First-principles data

Formula  Space group  System  Functional  Remark  Result
LuCoGa  Pnma  (2 0 1) surface plane  r²SCAN  -  workfunction 3.8 eV
Pd2Pt3Al2  Ibam  (0 1 0) surface plane  r²SCAN  -  workfunction 4.8 eV
K8Ba8IrNb7S32  Pm  -  r²SCAN  -  volume 29 A^3/atom
Ca4Pb4Mg4W3TeO24  P1  -  r2SCAN+rVV10  -  theoretical band gap 2.8 eV
Mg4Cd10SnTe16  Cm  -  r2SCAN+rVV10  -  heat of formation -0.6 eV per atom
SrCaNi4  F-43m  (111) surface, another cut  r²SCAN  -  E_surf 0.9 J m⁻²
K2W3S4  Pm-3m  -  r²SCAN  -  shear modulus μ 14 GPa; modulus of elasticity in tension 35 GPa
CsHf10RhZn3Bi4  P4mm  -  r2SCAN+rVV10  -  density 10.94 g/cm³; formation energy with respect to competing phases 54 meV per atom; cohesive energy (E_coh) 4.98 eV per atom; density of states at the Fermi energy 0.60 per eV per atom
RbCa2La2BiFe2TiO12  P-1  -  r²SCAN  -  heat of formation -2.7 eV per atom
LiCd2Al5Te10  P1  -  r2SCAN+rVV10  -  density 4.78 g/cm³; formation energy with respect to competing phases 6 meV per atom; cohesive energy (E_coh) 3.28 eV per atom
Ba8Ga4HfTiTe2O24  R-3m  -  r²SCAN  -  net magnetization 0.0 μ_B/atom
Sr5MoO8  Pnnm  -  r²SCAN  -  volume 16 A^3/atom
Ta2VC3  P-3m1  -  r²SCAN  -  bulk modulus B 298 GPa
Y6MoO12  R-3  (0001) surface plane  r²SCAN  -  E_ads(H) on an anion -0.50 eV
neodymium oxychloride  P4/nmm  -  r2SCAN0  -  density 5.87 g/cm³; formation energy with respect to competing phases -196 meV per atom
Nd3Pt2  R-3  compare: mixture  BEEF-vdW against the same mixture  -  BEEF-vdW energy relative to the mixture of competing phases 4 meV per atom
ZrRu2Si2  I4/mmm  (001) surface  r²SCAN  on (001), next to Si and Zr  dissociative adsorption barrier of gas-phase H2 (r2SCAN) 0.07 eV; ΔE‡_diss(H2*, r²SCAN) 0.35 eV; r2SCAN transition-state energy for H2 dissociation 0.07 eV; E_ads(dissociated H2, adjacent fragments, r2SCAN) -0.16 eV
Li8Ag32AuF39  P1  ISPIN = 1  r²SCAN  -  theoretical band gap 0.7 eV
Mg3Pt6Ga2Pb  I4/mmm  -  r²SCAN  -  shear modulus μ 39 GPa; modulus of elasticity in tension 101 GPa
CuIn5Al4F30  P-1  -  r2SCAN+rVV10  -  net magnetization 0.0 μ_B/atom
Hf2SnN4  Fd-3m  -  r²SCAN  -  shear modulus μ 115 GPa; modulus of elasticity in tension 292 GPa
BiMoO4Cl  Pca2_1  -  r2SCAN+D4  -  net magnetization 0.0 μ_B/atom
HfBe2  P6/mmm  -  r²SCAN  -  net magnetization 0.0 μ_B/atom
Ag4CuCd7In4Se15I  P1  (-1 1 1) surface plane  r²SCAN  -  E_surf 0.4 J m⁻²
Co3As  Fm-3m  -  r²SCAN  -  theoretical band gap 0.0 eV
ScTiN2  P4/nmm  (0 0 1) surface plane  PET-MAD  -  adsorption energy of intact H2 from a machine-learned potential, with geometries optimized by the same potential -0.11 eV
W2ReSi6  C2/m  -  r²SCAN  -  heat of formation -0.3 eV per atom
Bi2Mn(TeO6)(SeO4)2  P-31c  (0001) surface plane  HSE06, as a correction to r2SCAN+rVV10  -  HSE06 ionisation potential (IP) 10.31 eV; E_vac − E_CBM (HSE06, most stable face) 7.22 eV
Mg4Rh2CuAgSb4  Pc  -  r2SCAN+rVV10  -  heat of formation -0.4 eV per atom
CuVS3  C2221  -  r²SCAN  -  volume 23 A^3/atom
ordered CuAlTe1.5Se0.5  Pmn2_1  -  r2SCAN+rVV10  -  theoretical band gap 1.0 eV
Cs2SnF4  Pnma  -  HSE  -  theoretical band gap 3.2 eV